DFT results

Crystal; Space group; System; Functional; Remark; Distance from the Mo atom to its nearest neighbour, O (charge +5) [Å]; Distance from the Mo atom to its nearest neighbour, O (charge +3) [Å]; Distance from the Mo atom to its nearest neighbour, O (charge +2) [Å]
MgZnO2; Pmc21; interstitial Mo, an ordered alloy; HSE06; this charge state isn't settled; 1.73; 2.05; 1.91